* MoSe2, sheet, two layers, turned 180°, Se over Se: HSE06@PBE electron affinity 3.5 eV
* ScAlB2N4 (P3m1), 2 + 2 superlattice: PET-OMAD-S (machine-learned potential) volume 9 Å³ per atom
* Al2CuS4, 2D sheet: PET-OMat-S (machine-learned potential) (remark: doubtful: it includes the strain energy of another functional's geometry) energy of formation -0.7 eV per atom
* GeS2 (Ibam): PBE+D3(BJ) hole mass (harmonic mean over directions) 1.722 m_e